When Sc dissolved in Ta2N (ditantalum nitride) in P-31m, #162 (rich limits set by the pure elements or spontaneous vacancies, ignoring other compounds) is calculated with r²SCAN (remark: this method missed its lab check), the Ta-rich equilibrium activation enthalpy of diffusion via V_Ta, with its most stable site as the zero of energy is 6.30 eV and the equilibrium activation energy Q for diffusion via Ta vacancies in the N-rich limit, measured from its lowest-energy site is 4.76 eV. We ran optB86b-vdW on r²SCAN geometries on Ir dissolved in TaN (tantalum nitride) in P-62m, #189 (rich limits set by the pure elements or spontaneous vacancies, ignoring other compounds) (remark: the same calculation in r2SCAN missed its lab check; may not be converged with the cell's size; this route is in doubt) and found that its Ta-rich equilibrium activation enthalpy of diffusion via V_Ta, with its most stable site as the zero of energy is 6.30 eV and its equilibrium activation energy Q for diffusion via Ta vacancies in the N-rich limit, measured from its lowest-energy site is 3.62 eV.